Simulation summary

r²SCAN predicts that TlHIF₇ (P-1, #2) has a nearest neighbours (H–F) of 1.04 Å, a nearest neighbours (I–F) of 1.86 Å and a nearest neighbours (Tl–F) of 2.72 Å. r2SCAN+rVV10 gives TlU₂Se₆ (Immm, #71) a nearest neighbours (Se–Se) of 2.71 Å, a nearest neighbours (U–Se) of 2.88 Å and a nearest neighbours (Tl–Se) of 3.35 Å. r2SCAN+rVV10 gives C₁₀H₂₈N₃₂O₈ (P-1, #2) a nearest neighbours (H–O) of 0.98 Å, a nearest neighbours (H–N) of 1.01 Å, a nearest neighbours (O–N) of 1.24 Å, a nearest neighbours (N–N) of 1.29 Å and a nearest neighbours (C–N) of 1.30 Å. r²SCAN predicts that TmCuSn (P6₃/mmc, #194) has a nearest neighbours (Cu–Sn) of 2.57 Å and a nearest neighbours (Tm–Cu) of 3.15 Å. r²SCAN predicts that DyRh₂Zn₂₀ (Fd-3m, #227) has a nearest neighbours (Rh–Zn) of 2.48 Å, a nearest neighbours (Zn–Zn) of 2.58 Å and a nearest neighbours (Dy–Zn) of 3.04 Å. r²SCAN predicts that La₄Zn₂Ga (R-3m, #166) has a nearest neighbours (La–Zn) of 3.15 Å and a nearest neighbours (La–Ga) of 3.26 Å. r²SCAN predicts that Pd5SbP (P4/mmm) has a nearest neighbours (Pd–P) of 2.42 Å and a nearest neighbours (Pd–Sb) of 2.80 Å. r²SCAN predicts that Tl₂PuF₆ (P4₂/mnm, #136) has a nearest neighbours (Pu–F) of 2.16 Å and a nearest neighbours (Tl–F) of 2.68 Å. r²SCAN predicts that La₂YAl (P4mm, #99) has a nearest neighbours (Y–Al) of 3.14 Å, a nearest neighbours (La–Al) of 3.32 Å and a nearest neighbours (La–Y) of 3.67 Å. r²SCAN predicts that MnNiIrGa (I-4m2) has a nearest neighbours (Mn–Ir) of 2.59 Å, a nearest neighbours (Mn–Ni) of 2.59 Å and a nearest neighbours (Ni–Ga) of 2.59 Å. r²SCAN gives Hf₄Co₂In₅ (P2/m, #10) a nearest neighbours (Hf–Co) of 2.58 Å, a nearest neighbours (Co–In) of 2.79 Å and a nearest neighbours (In–In) of 2.97 Å. r2SCAN+rVV10 gives AgCu₂PdCl₆ (R-3, #148) a nearest neighbours (Cu–Cl) of 2.20 Å, a nearest neighbours (Pd–Cl) of 2.46 Å and a nearest neighbours (Ag–Cl) of 2.66 Å. r2SCAN+U predicts that K₃ZnFe₂F₉ (C2, #5) has a nearest neighbours (Fe–F) of 1.99 Å, a nearest neighbours (Zn–F) of 2.01 Å and a nearest neighbours (K–F) of 2.83 Å. r²SCAN predicts that Ti₅Au (Cmmm, #65) has a nearest neighbours (Ti–Ti) of 2.76 Å and a nearest neighbours (Ti–Au) of 2.88 Å. r2SCAN+rVV10 gives BaSb₂ (P2₁/m, #11) a nearest neighbours (Sb–Sb) of 2.90 Å and a nearest neighbours (Ba–Sb) of 3.53 Å. r2SCAN+rVV10 gives Cs₂CaThS₄ (P2/m, #10) a nearest neighbours (Th–S) of 2.76 Å, a nearest neighbours (Ca–S) of 2.88 Å and a nearest neighbours (Cs–S) of 3.45 Å. r²SCAN predicts that Ag₃(AsO₄)₂ (P1, #1) has a nearest neighbours (As–O) of 1.65 Å and a nearest neighbours (Ag–O) of 2.10 Å. r2SCAN+rVV10 predicts that La₂AcS₃ (Immm, #71) has a nearest neighbours (La–S) of 2.94 Å and a nearest neighbours (Ac–S) of 2.97 Å. r²SCAN gives YPd₂Ga (P6₃/mmc, #194) a nearest neighbours (Pd–Ga) of 2.62 Å and a nearest neighbours (Y–Pd) of 2.95 Å. r2SCAN+U gives FeTi₃Sb₂(PO₄)₆ (R3, #146) a nearest neighbours (P–O) of 1.51 Å, a nearest neighbours (Ti–O) of 1.92 Å, a nearest neighbours (Fe–O) of 1.99 Å and a nearest neighbours (Sb–O) of 2.00 Å. r2SCAN+U gives Cr(SeO₃)₂ (P2₁/c, #14) a nearest neighbours (Se–O) of 1.71 Å and a nearest neighbours (Cr–O) of 1.89 Å. r²SCAN gives Sc₃Ag₂Au (P4/mmm, #123) a nearest neighbours (Sc–Au) of 2.93 Å and a nearest neighbours (Sc–Ag) of 2.95 Å. r²SCAN predicts that Mn₅Ru₃ (Cmmm, #65) has a nearest neighbours (Mn–Ru) of 2.57 Å and a nearest neighbours (Mn–Mn) of 2.63 Å. r2SCAN+rVV10 predicts that RbNaTiS3 (Cmcm) has a nearest neighbours (Ti–S) of 2.20 Å, a nearest neighbours (Na–S) of 2.67 Å and a nearest neighbours (Rb–S) of 3.36 Å.